According to HSE03, B2 RhAl (space group Pm-3m) (-1% biaxial strain in the (110) plane) has a near-Fermi-level density of states (DOS, window half-width ≈ 0.2 eV) of 0.191 states/eV per atom, an average electron speed at the Fermi level of 7.388 10⁵ m/s, a strain energy of 3.450 meV atom⁻¹ and an average in-plane stress (tensile positive) of -4.380 GPa.

At the hybrid DFT (HSE06) level, Mg4ZnAl (space group #97) shows a frequency of the lowest Γ-point optical mode (negative values denote imaginary frequencies) of 106.2 1/cm.

According to DFT-PBEsol, titanium diselenide (space group #227) (remark: without LO-TO splitting) has a highest phonon wavenumber at q = 0 (without LO–TO splitting) of 304 1/cm.

At the r2SCAN+SOC level, MoRuRhPt (space group #47) shows a near-Fermi-level density of states (DOS, window half-width ≈ 0.2 eV) of 0.900 states/eV per atom and an average electron speed at the Fermi level of 4.011 10⁵ m/s.

At the DFT (r2SCAN) level, MnFe2Si3 (space group #65) shows a frequency of the lowest Γ-point optical mode (negative values denote imaginary frequencies) of 218.9 1/cm.

At the PET-OMat-S (machine-learned potential) level, Mg2Hf2AsP3 (space group #6) shows a formation energy from the elements of -0.87 eV atom⁻¹.

At the DFT (r2SCAN) level, AcAgOSe (space group P4/nmm) shows a lattice parameter a of 4.242 Å, a lattice constant c of 9.508 Å, a theoretical density of 8.343 g/cc, a mean nearest-neighbour distance of 2.624 Å, a minimum first-shell coordination distance d_min of Ag of 2.772 Å and a first-shell Ag bond distance (max.) of 3.000 Å.

According to PET-OMat-S (machine-learned potential), Ag2HgSnSTe3 (space group #8) (under 6 GPa) has a frequency of the lowest Γ-point optical mode (negative values denote imaginary frequencies) of 20.22 1/cm.

According to DD-r2SCANH, Mg2ZnO3 (space group #9) (biaxial ε∥ = -1.2%, (001) plane) has a computed E_gap of 5.91 eV.

At the WC level, L21 Co2MnTi shows a magnetic moment of 1.24 Bohr magnetons per atom.

At the LAK level, CaMg3Zn (space group #107) shows a near-Fermi-level density of states (DOS, window half-width ≈ 0.2 eV) of 0.551 states/eV per atom.

At the DFT (r2SCAN) level, AgNi2AlO4 (space group #121) ((110) biaxial strain, ε∥ = +2.4%, ε⊥ = 0) shows a magnetic moment of 0.50 Bohr magnetons per atom.

According to hybrid DFT (HSE06), BaMgC4 (space group Cmmm) (on the lattice of CaMgC4) has a computed E_gap of 1.52 eV.

According to DFT (LDA), Zr2Ti3MoC6 (space group #123) has a near-Fermi-level density of states (DOS, window half-width ≈ 0.4 eV) of 0.339 states/eV per atom.

According to hybrid DFT (HSE06), Ag6As2O6SeS (space group #146) has a computed direct band gap of 1.732 eV.

At the HSE03 level, MnP-type NiSi (space group Pnma) (+2% biaxial strain in the (100) plane) (remark: doubtful) shows a strain energy of 6.161 meV atom⁻¹.